We ran HSE06+D3 on tetragonal Al₂GeTe (space group I-42d, tetragonal) and found that its energy of formation is -0.20 eV/atom.

We ran DFT-r2SCAN on orthorhombic As₂CdSr₂ (space group Cmc2₁, orthorhombic) and found that its net moment is 0.00 μB/atom.

When hexagonal CuIn₃Zr₅ (space group P-62m, hexagonal) is calculated with DFT-PBEsol, the energy of formation is -0.29 eV/atom.

We ran the study of a defect (r2SCAN, against HSE06's band edges) on V on Ga's site in Ga3SiCN3 (space group Pm) and found that its defect's formation energy in mid-gap, under the growth that favours it is 1.41 eV.

We ran DFT-HSE06 on monoclinic MoO₃₂Y₁₅ (space group Cm, monoclinic) and found that its calculated band gap is 2.19 eV.

We ran DFT-r2SCAN on a dilute Re solute in AlB2-type tantalum diboride and found that its heat of solution of Re is 1.32 eV, its heat of solution of Re at saturation is 1.78 eV and its change of volume by one atom of Re is 0.3 Å³.

When the (001) surface of TmCo2Ge2 (space group I4/mmm) is calculated with DFT-r2SCAN, the surface energy is 1.46 J/m2.

When Ni6SnSi (space group P4/mmm) is calculated with DFT-r2SCAN, the volume is 11.5 Å³/atom.

We ran DFT-r2SCAN on LaPt2Al2 (space group I4/mmm) and found that its density is 9.86 g/cm³, its energy above competing phases is -34 meV/atom, its cohesive energy is 5.70 eV/atom and its states at Fermi level is 0.62 per eV per atom.

When Ge2Sb2S5 (space group P-3m1) is calculated with DFT-HSE06, the calculated least direct gap is 0.29 eV and the calculated band gap with spin-orbit coupling is 0.20 eV.

When the (110) surface of Zn16Si16Sb31P (space group C2) is calculated with DFT-r2SCAN (remark: may be polar), the surface energy is 0.69 J/m2.

We ran r2SCAN+rVV10 on cubic SnTa₃(110) surface (space group Pm-3n, cubic) and found that its surface energy is 2.52 J/m2.

When trigonal BaSn₂ (space group P-3m1, trigonal) is calculated with r2SCAN+rVV10, the density is 5.89 g/cm³, the energy above competing phases is -40 meV/atom, the cohesive energy is 3.78 eV/atom and the states at Fermi level is 0.05 per eV per atom.

When CuRhSnS4 (space group P4122) is calculated with r2SCAN+rVV10, the energy of formation is -0.62 eV/atom.

When YZrSn (space group I4/mmm) is calculated with DFT-r2SCAN, the volume is 26.4 Å³/atom.

When tetragonal Ca₃MgSe₄ (space group P4/mmm, tetragonal) is calculated with r2SCAN+rVV10, the net moment is 0.00 μB/atom.